monoclinic (P21/c) HfO2 with Eu on 6.25% of the cation sites and compensating vacancies on 1.56% of the O sites (stress-free, one quasi-random Hf30Eu2O63 cell) was studied in HSE06 (remark: not checked against measurements), where its orientationally averaged ε∞ equals 4.21.

the polar Pca2₁ phase of Hf₀.₅Zr₀.₅O₂ with 12.5 cat.% La and compensating vacancies on 3.12% of O sites (fully relaxed Hf₁₄Zr₁₄La₄O₆₂ supercell, one special quasi-random structure) was studied in LDA (remark: not checked against measurements), where its orientationally averaged ε∞ equals 5.23.

tetragonal (P42/nmc) Hf0.25Zr0.75O2 with Ca on 3.12% of the cation sites and compensating vacancies on 1.56% of the O sites (stress-free, one quasi-random Zr24Hf7CaO63 cell) was studied in r2SCAN+rVV10 (remark: not checked against measurements), where its orientationally averaged ε∞ equals 4.97.

tetragonal (P42/nmc) HfO2 with La on 6.25% of the cation sites and compensating vacancies on 1.56% of the O sites (clamped to the polar phase's (111) plane at 0% biaxial strain, in its own lowest orientation, one quasi-random Hf30La2O63 cell) was studied in r2SCAN+rVV10 (remark: not checked against measurements; the tetragonal cell is distorted, and is tetragonal only on average), where its orientationally averaged ε∞ equals 4.71.

Tm-doped monoclinic ZrO₂ (P21/c) with Tm on 18.8% of cation sites and charge-compensating vacancies on 4.69% of O sites (fully relaxed Zr₂₆Tm₆O₆₁ supercell, one special quasi-random structure) was studied in HSE06 (remark: not checked against measurements; the monoclinic phase is strongly distorted), where its orientationally averaged ε∞ equals 4.31.

Within LDA, (Y, Nb) co-doped monoclinic HfO₂ (P21/c) with 12.5% Y and 12.5% Nb on the cation sites (fully relaxed Hf₂₄Y₄Nb₄O₆₄ supercell, one special quasi-random structure) (remark: not checked against measurements) is found to have an orientationally averaged ε∞ of 5.17.

ZrO₂ in the polar orthorhombic Pca2₁ phase with La on 6.25% of the cation sublattice, layered by filling adjacent cation planes ⊥ b in turn, and charge-compensating vacancies on 1.56% of O sites (Zr₃₀La₂O₆₃ supercell, zero stress) was studied in r2SCAN+rVV10 (remark: not checked against measurements), where its orientationally averaged ε∞ equals 5.01.

monoclinic (P21/c) HfO2 with Zr on 25% of the cation sites, with the dopants filling adjacent cation planes in turn, normal to the polar phase's b axis (stress-free, Hf24Zr8O64 cell) was studied in LDA (remark: not checked against measurements), where its orientationally averaged ε∞ equals 5.06.

Within r2SCAN+rVV10, polar orthorhombic (Pca21) ZrO2 with Sb on 6.25% of the cation sites and compensating vacancies on 1.56% of the O sites (stress-free, one quasi-random Zr30Sb2O63 cell) (remark: not checked against measurements) is found to have an orientationally averaged ε∞ of 5.18.

tetragonal (P42/nmc) ZrO2 with N on 1.56% of the anion sites and F on 1.56% of the anion sites (stress-free, Zr32O62NF cell) was studied in HSE06 (remark: not checked against measurements), where its orientationally averaged ε∞ equals 4.75.

12.5 cat.% Al + 6.25 cat.% Ti co-doped tetragonal ZrO₂ (P42/nmc) with compensating O vacancies on 3.12% of O sites (fully relaxed Zr₂₆Al₄Ti₂O₆₂ supercell, one special quasi-random structure) was studied in PBEsol (remark: not checked against measurements; the tetragonal cell is distorted, and is tetragonal only on average), where its orientationally averaged ε∞ equals 5.26.

Within PBEsol, t-phase ZrO₂ (space group P42/nmc) with 6.25 cation% La and 3.12 cation% W (fully relaxed Zr₂₉La₂WO₆₄ supercell, one special quasi-random structure) (remark: not checked against measurements) is found to have an orientationally averaged ε∞ of 5.57.